rhombohedral ordered MgTe0.25Se0.75 [R3m] (-2% (0001) biaxial strain) was studied in DFT (LDA), where its electron effective mass equals 0.17 m_0. Within DFT-PBE, cubic ordered Al0.25Ga0.75Sb [P-43m] ((110) plane strained biaxially by -3.6%, remaining dimensions unchanged) is found to have a mean nearest-neighbour distance of 2.616 Å, a minimum first-shell distance around Sb of 2.615 Å and a distance from antimony to the furthest atom in its first coordination sphere of 2.643 Å. tetragonal zirconium titanium cobalt phosphide ZrTiCo2P2 [P-4m2] was studied in GW (G0W0@PBE), where its calculated E_g equals 1.39 eV. Within PBE0@PBE, hexagonal ordered Mg0.5Zn0.5Se [P63mc] (+1.2% (0001) biaxial strain) is found to have a calculated E_g of 3.41 eV. Within r2SCAN+D4, trigonal In2Ga2SSe3 [P3m1] ([11-20] axis strained uniaxially by -3%) (remark: doubtful: it includes the strain energy of another functional's geometry) is found to have a strain energy of 5.398 meV per atom. Hg-1223 (HgBa2Ca2Cu3O8) (-1.5% (100) biaxial strain) was studied in CHGNet 0.3.0 (machine-learned potential), where its strain energy equals 2.854 meV per atom and its mean biaxial stress (tension positive) equals -2.117 GPa. mullite-type Bi2Al4O9 ([010] axis strained uniaxially by +2%) was studied in DFT-PBE, where its strain energy equals 2.205 meV per atom and its uniaxial normal stress (compression negative) equals 2.861 GPa. Within SevenNet-l3i5 (machine-learned potential), Fe3Co3Zn2C2 [P4mm] is found to have an elastic constant C44 of 32.16 GPa, a ν_H of 0.374, a polycrystalline longitudinal sound velocity of 5.779 km s⁻¹, a v_t (polycrystal) of 2.592 km s⁻¹ and a Θ_D (elastic) of 395.9 K. Within DFT-PBE, TiTaNbC3 [P-3m1] is found to have a near-Fermi-level density of states (DOS, window half-width ≈ 0.4 eV) of 0.315 states/eV per atom. Within rSCAN, orthorhombic intermetallic WRuIrPt [Pmm2] is found to have a near-Fermi-level density of states (DOS, window half-width ≈ 0.2 eV) of 0.805 states/eV per atom and a mean carrier speed at the Fermi energy of 3.549 10⁵ m/s. Within PET-OMAD-S (machine-learned potential), PbSn4Se5 [I4/mmm] is found to have an elastic constant C44 of 9.44 GPa, a ν_H of 0.309, a polycrystalline longitudinal sound velocity of 3.441 km s⁻¹, a v_t (polycrystal) of 1.810 km s⁻¹ and a Θ_D (elastic) of 201.5 K. tetragonal CdSnSTe [P4/mmm] was studied in DFT-PBE, where its calculated E_g equals 0.00 eV. NbWS4 [P-6m2] (+3% biaxial strain in the (0001) plane) was studied in DFT-PBE, where its near-Fermi-level density of states (DOS, window half-width ≈ 0.2 eV) equals 0.463 states/eV per atom. Within DFT-HSE06, a free-standing 2D crystal of manganese nickel chloride MnNiCl4 (fixed CdNiCl4 cell) is found to have a maximum spin magnetic moment on a single atom of 4.477 Bohr magnetons. trigonal titanium chromium nitride Ti2CrN3 [P-3m1] ([0001] axis strained uniaxially by +1.5%) was studied in SevenNet-0 (machine-learned potential), where its average volume per atom equals 9.6 Å³/atom. Within GW (G0W0@PBE), AlBN2 [P3m1] is found to have a calculated E_g of 5.57 eV.